{"compound": "aqueous species AlCl2(H2O)–PH2", "system": "initial state, bond at the dash not yet attacked", "method": "B3LYP-D4/C-PCM", "Al–P distance to the leaving group [Å]": 2.335}
{"compound": "INT-2 in the H2O2-driven aqueous oxidation of the Al-P bond of Al(OH)2(H2O)-PH2 representing AlP", "system": "3 further explicit waters, etchant at 1 mol/L, multistep oxidation; at this point: with the bond whole and a new group other than water on the metal", "method": "B3LYP-D4/C-PCM", "Al–P distance to the leaving group [Å]": 2.659}